Calculated properties

Al atom inserted into amorphous Ta$_2$N, initially placed in the largest voids and relaxed, averaged over sites
functional: RPBE on r2SCAN geometries
remark: the same calculation in r2SCAN missed its lab check; a learned potential made the glass; a lower path may be missing; other atoms move most in some hops; the glass settled further at some sites; an estimate, as the glass settled further at some sites; single hops understate the barrier to diffusion
transition-state solution energy for the easiest hop, relative to bulk aluminum: 2.08 eV

Zn atom inserted into amorphous Ru$_{46}$W$_{28}$N$_{26}$, initially placed in the largest voids and relaxed, averaged over sites
functional: PBEsol on r2SCAN geometries
remark: the same calculation in r2SCAN missed its lab check; a learned potential made the glass; the glass settled further at some sites; an estimate, as the glass settled further at some sites; single hops understate the barrier to diffusion
transition-state solution energy for the easiest hop, relative to bulk zinc: 1.41 eV

an extra Si atom in amorphous TaC, relaxed from the largest voids, mean over sites
functional: RPBE on r2SCAN geometries
remark: the same calculation in r2SCAN missed its lab check; a learned potential made the glass; the glass settled further at some sites; an estimate, as the glass settled further at some sites; single hops understate the barrier to diffusion
transition-state solution energy for the easiest hop, relative to bulk silicon: 1.69 eV